Simulation summary

[transition-state theory on rev-vdW-DF2//r2SCAN+rVV10] a-HfO2 with a surface OH coverage of 6.7 per nm², HfCl4 adsorbed on a full inhibitor layer of phenylphosphonic acid (bound by PhPO3H2 + OH* → PC6H5O3* + H* + H2O; 3.3 per nm²), surface cell area 1.19 nm², p = 10 Pa (remark: not checked against measurements; it binds more strongly between the inhibitors; one patch of a glass that a learned potential made; rates may be too high at low temperature; with estimated vibrations): log10 of the equilibrium fractional coverage by the intact molecule, ignoring reactions (250 °C) = -6.6